First-principles data

CsHSe [P21/m]
functional: r²SCAN
formation energy: -0.9 eV/atom
lab value: CsHSe (Pm-3m): formation enthalpy -36.7 kcal/mol, or -0.53 eV/atom (298 K)

magnesium orthogermanate [I-42m]
functional: GGA-PBEsol
formation energy: -2.3 eV/atom

HfMn3CuZn [R3m]
functional: LAK
remark: doubtful: it includes the strain energy of another functional's geometry
formation energy: 0.5 eV/atom

InGa4P2Bi3 [I-4m2]
functional: GGA-PBEsol
formation energy: 0.0 eV/atom

Pb2Zn3Se3Te2 [R3m]
functional: vdW-DF-cx
formation energy: -0.3 eV/atom

SnSiC [Imm2]
functional: rMS-RPBEl
formation energy: 0.6 eV/atom

Nb3MoW2Ru3Ni3 [P-1]
functional: HSE06
formation energy: -0.1 eV/atom

Mn5Ge [P-3m1]
functional: revTPSS
remark: doubtful: it includes the strain energy of another functional's geometry
formation energy: 0.3 eV/atom

ordered Sn0.25Ge0.125Si0.625 [P-42m]
functional: TPSS
formation energy: 0.1 eV/atom

Ba2N2Cl [C2/c]
functional: BEEF-vdW
formation energy: -1.3 eV/atom

HgZn3SeS3 [Pmm2]
functional: PET-OMat-S (machine-learned potential)
formation energy: -0.6 eV/atom

Sn6SiS6O2 [Imm2]
functional: rVV10
formation energy: -0.8 eV/atom

LiSrP [R-3m]
functional: r²SCAN
formation energy: -1.1 eV/atom

Hf2SiN [Immm]
functional: PET-OMat-S (machine-learned potential)
formation energy: -0.5 eV/atom

LuTaN2 [P63/mmc]
functional: TPSS
remark: doubtful: it includes the strain energy of another functional's geometry
formation energy: -1.6 eV/atom

LaAlCl6 [Fm-3m]
functional: PBEsol+SOC
formation energy: -1.9 eV/atom

Ag2CdSnS4 [I-42m]
functional: GGA-PBEsol
formation energy: -0.4 eV/atom
lab value: Ag2CdSnS4 (phase not stated): formation enthalpy -383.3 kJ/mol (298 K)

Hf2ZnGa5 [Cmmm]
functional: MS1
formation energy: -0.4 eV/atom

ordered SbTeSe0.5S0.5 [P-1]
functional: HSE06
remark: doubtful: this method may have relaxed the cell to another structure than the given one
formation energy: -0.1 eV/atom

RuIrGeSi [P4mm]
functional: HSE06
formation energy: -0.4 eV/atom

TiSeTe [C2/m]
functional: HSE06
remark: doubtful: it includes the strain energy of another functional's geometry
formation energy: -1.1 eV/atom

IrCuAl3 [I4mm]
functional: mBEEF
formation energy: -0.5 eV/atom

CH2As4 [Pm]
functional: HSE06+D3(BJ)
formation energy: 0.4 eV/atom

α-Zr2N2S
functional: LDA
formation energy: -2.0 eV/atom

ordered Ge0.5Sn0.5SSe [Pm]
functional: r²SCAN
remark: doubtful: it includes the strain energy of another functional's geometry
formation energy: -0.3 eV/atom

Hg2PdCu3 [P-3m1]
functional: HSE06
formation energy: -0.1 eV/atom

Ba2LaAsO6 [Fm-3m]
functional: GGA-PBEsol
formation energy: -2.6 eV/atom

ScIn3O6 [Pmn21]
functional: HSE06
remark: doubtful: it includes the strain energy of another functional's geometry
formation energy: -1.9 eV/atom

Li7AgO4 [P-43m]
functional: GGA-PBEsol
formation energy: -1.6 eV/atom

Y2Sc3AgSe8 [R3m]
functional: MACE-MPA-0 (machine-learned potential)
formation energy: -1.6 eV/atom

Y3In2Ag [P-3m1]
functional: GGA-PBEsol
formation energy: -0.5 eV/atom

RbMg4P2Bi [R-3m]
functional: GGA-PBEsol
formation energy: -0.5 eV/atom